Computed values

We ran r2SCAN+rVV10 on HfS₂ (P3̄m1, trigonal) (1T, uniaxial stress, tensile along [101̄0], other stress components fully relaxed) and found that its length of the most stretched Hf–S bond at 12.5% tensile strain is 2.688 Å.